When an interstitial P atom in Rh (elemental rhodium) [Fm-3m, no. 225] is calculated with r²SCAN, the Ω_rel (supercell size: 216 sites) is 19.6 Å³, the minimum interatomic distance between the defect atom and Rh is 2.15 Å and the QTAIM charge of the P defect atom is 0.56 e. When off-center substitutional H at the W site in WSi2 (tungsten silicide) [I4/mmm, no. 139] is calculated with r²SCAN, the Ω_rel (supercell size: 225 sites) is 0.1 Å³, the minimum interatomic distance between the defect atom and Si is 1.53 Å, the H defect-atom offset from the site center, Δr is 1.24 Å and the QTAIM charge of the H defect atom is -0.68 e. We ran HSE on a complex of a Si-for-Ga substitution and a native O interstitial in InGaZnO4 (indium gallium zinc oxide) [P2/m, no. 10] (cation-ordered structure, lowest-energy configuration for each charge state) (remark: not checked against measurements) and found that its defect relaxation volume in charge state -1 at EF = E_VBM is 1.9 Å³, its relaxation volume in charge state -1 with the Fermi level at the conduction band minimum is -1.8 Å³, its linear strain dependence of the formation energy under in-plane biaxial tension on (001), defect charge -1, Fermi level pinned at the valence band edge is -201 meV/% and its strain derivative of the defect formation energy under uniaxial tension along [100], charge state -1, Fermi level at the VBM is -38 meV/%. We ran DD-r2SCAN on a complex of an Al substitutional and an O substitutional in diamond (carbon) (lowest-energy structure taken separately for each charge) and found that its Ω_rel at q = 0 is 11.6 Å³, its minimum dE_f/dε over defect orientations for biaxial tensile strain in the (001) plane, charge state 0 is -670 meV/%, its biaxial strain coefficient of the defect formation energy ((001) plane, tensile positive), highest value over all orientations, charge state 0 is -485 meV/%, its rate of change of the formation energy with uniaxial-stress tensile strain along [110], q = 0, lowest value over orientations is -431 meV/% and its dE_f/dε for uniaxial stress ∥ [110] (ε > 0 in tension, q = 0, max. over orientations) is -233 meV/%. When a Fe substitutional in Co (cobalt metal) [Fm-3m, no. 225] is calculated with RPBE (remark: this method missed its lab check), the defect relaxation volume is 1.1 Å³, the slope of the defect formation energy versus biaxial strain in the (111) plane (tensile positive) is -18 meV/% and the strain coefficient of the formation energy for uniaxial stress along [100], tension positive is -3 meV/%. We ran r²SCAN on Pt on Al's site in Al [Fm-3m] and found that its Ω_rel (supercell size: 216 sites) is -5.0 Å³ and its minimum interatomic distance between the defect atom and Al is 2.79 Å. We ran HSE on Si on B's site next to a vacancy of B in BN [F-43m] (in the lowest form on its migration path) (remark: not checked against measurements) and found that its defect relaxation volume in charge state -2 at EF = E_VBM is 9.1 Å³ and its relaxation volume in charge state -2 with the Fermi level at the conduction band minimum is 8.0 Å³. When Al on Sc's site in L12 Al3Sc [Pm-3m] is calculated with RPBE (remark: not checked against measurements), the defect relaxation volume is 0.2 Å³, the slope of the defect formation energy versus biaxial strain in the (001) plane (tensile positive) is -2 meV/% and the strain coefficient of the formation energy for uniaxial stress along [100], tension positive is -1 meV/%. When a F-for-O substitution in sinoite (disilicon dinitride oxide) (lowest-energy structure taken separately for each charge) is calculated with HSE (remark: not checked against measurements), the defect relaxation volume in charge state -1 at EF = E_VBM is -3.7 Å³, the relaxation volume in charge state -1 with the Fermi level at the conduction band minimum is -13.0 Å³, the linear strain dependence of the formation energy under in-plane biaxial tension on (001), defect charge -1, Fermi level pinned at the valence band edge is 124 meV/% and the strain derivative of the defect formation energy under uniaxial tension along [100], charge state -1, Fermi level at the VBM is 82 meV/%. When interstitial Zr in alpha-quartz SiO2 [P3221] (in the lowest form on its migration path) is calculated with HSE (remark: not checked against measurements), the defect relaxation volume in charge state +2 at EF = E_VBM is 8.3 Å³ and the relaxation volume in charge state +2 with the Fermi level at the conduction band minimum is 41.9 Å³. We ran r²SCAN on Ge on La's site next to interstitial H in hexagonal La2O3 [P-3m1] (in its lowest form at each charge) (remark: not checked against measurements) and found that its defect relaxation volume in charge state +2 at EF = E_VBM is 4.6 Å³, its relaxation volume in charge state +2 with the Fermi level at the conduction band minimum is 5.1 Å³, its linear strain dependence of the formation energy under in-plane biaxial tension on (001), defect charge +2, Fermi level pinned at the valence band edge is 228 meV/%, its lowest slope of formation energy vs. tensile strain among defect orientations, uniaxial stress along [100], charge +2, Fermi level at the valence band maximum is 14 meV/% and its max. dE_f/dε over orientations (uniaxial stress ∥ [100], tensile ε > 0, q = +2, EF = E_VBM) is 60 meV/%. We ran r²SCAN on a complex of an interstitial H atom and a native N interstitial in hexagonal gallium mononitride (lowest-energy structure taken separately for each charge) (remark: not checked against measurements) and found that its defect relaxation volume in charge state +1 at EF = E_VBM is 14.4 Å³, its relaxation volume in charge state +1 with the Fermi level at the conduction band minimum is 20.2 Å³, its linear strain dependence of the formation energy under in-plane biaxial tension on (001), defect charge +1, Fermi level pinned at the valence band edge is -309 meV/%, its lowest slope of formation energy vs. tensile strain among defect orientations, uniaxial stress along [100], charge +1, Fermi level at the valence band maximum is -147 meV/% and its max. dE_f/dε over orientations (uniaxial stress ∥ [100], tensile ε > 0, q = +1, EF = E_VBM) is -44 meV/%.